{"compound": "Se3Ti2", "space_group": "P21/m, monoclinic", "system": "neutral interstitial titanium (Ti(i)), supercell size: 30 atoms", "method": "HISS", "electronic DOS in a window of about ±0.4 eV centered on the Fermi energy [states/eV per atom]": 0.296}
{"compound": "CrHfPt6", "space_group": "P4/mmm, tetragonal", "system": "yttrium dopant on a hafnium site (YHf), site fraction 1/4", "method": "r2SCAN", "electronic DOS in a window of about ±0.4 eV centered on the Fermi energy [states/eV per atom]": 0.846, "spin polarization near the Fermi level [%]": 41.95, "total spin magnetic moment of the cell [Bohr magnetons]": 12.39, "maximum site-projected spin moment [Bohr magnetons]": 3.360}
{"compound": "Co6Ge4HfSi2", "space_group": "P312, trigonal", "method": "PBEsol", "remark": "doubtful: the cells may differ in a second way, such as a distortion that only some of them made, so their differences needn't come from the stated change", "electronic DOS in a window of about ±0.4 eV centered on the Fermi energy [states/eV per atom]": 0.654}
{"compound": "B2CaPt6", "space_group": "P-31m, trigonal", "method": "PBEsol", "electronic DOS in a window of about ±0.4 eV centered on the Fermi energy [states/eV per atom]": 0.294}
{"compound": "O8Ti3W", "space_group": "P2/m, monoclinic", "method": "HSE06", "electronic DOS in a window of about ±0.4 eV centered on the Fermi energy [states/eV per atom]": 0.334}
{"compound": "MoNb2S8Zr", "space_group": "Imm2, orthorhombic", "system": "neutral vacant sulfur site (VS) (site 4 of 4), supercell size: 24 atoms", "method": "optB88-vdW", "electronic DOS in a window of about ±0.4 eV centered on the Fermi energy [states/eV per atom]": 0.601}
{"compound": "Pt5AgZn4", "space_group": "P4/mmm", "method": "SOGGA", "electronic DOS in a window of about ±0.4 eV centered on the Fermi energy [states/eV per atom]": 0.280}
{"compound": "copper(II) oxide", "space_group": "P42/mmc, tetragonal", "system": "germanium dopant on an oxygen site (GeO), dopant: Ge, 12.5%", "method": "vdW-DF3-opt1", "electronic DOS in a window of about ±0.4 eV centered on the Fermi energy [states/eV per atom]": 0.479}
{"compound": "CeIrAlH2", "space_group": "P63/mmc", "system": "neutral H vacancy, 30-atom cell", "method": "PBEsol", "electronic DOS in a window of about ±0.4 eV centered on the Fermi energy [states/eV per atom]": 1.587, "spin polarization near the Fermi level [%]": 27.52, "maximum site-projected spin moment [Bohr magnetons]": 0.336}
{"compound": "CSSc4Se", "space_group": "Imma, orthorhombic", "method": "r2SCAN", "electronic DOS in a window of about ±0.4 eV centered on the Fermi energy [states/eV per atom]": 0.545}
{"compound": "C2N3Ti2W3", "space_group": "P3m1, trigonal", "system": "neutral vacant tungsten site (VW) (site 2 of 3), supercell size: 40 atoms", "method": "r2SCAN", "remark": "doubtful: the cell isn't fully relaxed", "electronic DOS in a window of about ±0.4 eV centered on the Fermi energy [states/eV per atom]": 0.278, "spin polarization near the Fermi level [%]": -1.14, "total spin magnetic moment of the cell [Bohr magnetons]": 4.117, "maximum site-projected spin moment [Bohr magnetons]": 0.509}
{"compound": "Al2C2HfZr3", "space_group": "P3m1, trigonal", "system": "fluorine dopant on a carbon site (FC) (next to 6 Zr), site fraction 1/8", "method": "BEEF-vdW", "electronic DOS in a window of about ±0.4 eV centered on the Fermi energy [states/eV per atom]": 0.419}
{"compound": "BaNi2SbSn", "space_group": "P4/nmm, tetragonal", "system": "magnesium dopant on a tin site (MgSn), dopant: Mg, 25%", "method": "PBEsol", "electronic DOS in a window of about ±0.4 eV centered on the Fermi energy [states/eV per atom]": 0.754}
{"compound": "C2MgSSc4", "space_group": "P-6m2, hexagonal", "system": "neutral vacant scandium site (VSc) (6-fold site), supercell size: 32 atoms", "method": "optB86b-vdW", "electronic DOS in a window of about ±0.4 eV centered on the Fermi energy [states/eV per atom]": 0.394}
{"compound": "Rh3V", "space_group": "P63/mmc, hexagonal", "method": "HSE03", "electronic DOS in a window of about ±0.4 eV centered on the Fermi energy [states/eV per atom]": 0.565}
{"compound": "Al3NiTi12", "space_group": "P4/mmm, tetragonal", "method": "HSEsol", "electronic DOS in a window of about ±0.4 eV centered on the Fermi energy [states/eV per atom]": 0.851}
{"compound": "In5La9Ru4", "space_group": "I4/mmm, tetragonal", "method": "r2SCAN+SOC", "electronic DOS in a window of about ±0.4 eV centered on the Fermi energy [states/eV per atom]": 0.692}
{"compound": "Hf4MoSi4Ti", "space_group": "P4/m, tetragonal", "method": "SCAN", "electronic DOS in a window of about ±0.4 eV centered on the Fermi energy [states/eV per atom]": 0.497}
{"compound": "HfP3Y2", "space_group": "C2/m, monoclinic", "method": "PBEsol", "electronic DOS in a window of about ±0.4 eV centered on the Fermi energy [states/eV per atom]": 0.261}
{"compound": "Nb5Si6Ti5", "space_group": "Cm, monoclinic", "system": "neutral vacant niobium site (VNb) (next to 6 Nb, 5 Si and 4 Ti), supercell size: 48 atoms", "method": "PBEsol", "electronic DOS in a window of about ±0.4 eV centered on the Fermi energy [states/eV per atom]": 0.744}
{"compound": "HfTaFe4", "space_group": "P-3m1", "system": "neutral Ta-on-Fe antisite (site 3 of 3), 36-atom cell", "method": "r2SCAN", "electronic DOS in a window of about ±0.4 eV centered on the Fermi energy [states/eV per atom]": 0.685, "spin polarization near the Fermi level [%]": 14.75, "total spin magnetic moment of the cell [Bohr magnetons]": 44.77, "maximum site-projected spin moment [Bohr magnetons]": 2.586}
{"compound": "ScHfAl4", "space_group": "F-43m", "method": "AM05", "electronic DOS in a window of about ±0.4 eV centered on the Fermi energy [states/eV per atom]": 0.408}
{"compound": "Al5AsInN5", "space_group": "P3m1, trigonal", "system": "lead dopant on an indium site (PbIn), site fraction 1/4", "method": "r2SCAN", "electronic DOS in a window of about ±0.4 eV centered on the Fermi energy [states/eV per atom]": 0.076}
{"compound": "TaPt2", "space_group": "Immm", "system": "neutral H interstitial, 27-atom cell", "method": "r2SCAN", "electronic DOS in a window of about ±0.4 eV centered on the Fermi energy [states/eV per atom]": 0.468}